First-principles data

| Formula | Space group | Method | Smallest cell that fits Fe(001) within 2% [Å²] |
|---|---|---|---|
| orthorhombic Cs2Mn3Te4 | No. 72 | r²SCAN | 82 |